Simulation summary

Task: estimate the HSE06+D3 result for chalcopyrite CuGaSe2 (space group I-42d).
Answer: calculated bandgap 1.55 eV
Experiment gives it a band gap of 1.68 eV (bulk).

Q: What does revPBE give for δ-Y2S3 (space group P21/m)?
A: The calculated bandgap is 1.62 eV.
Experiment gives Y2S3 (P21/m) a band gap of 2.58 eV (monoclinic).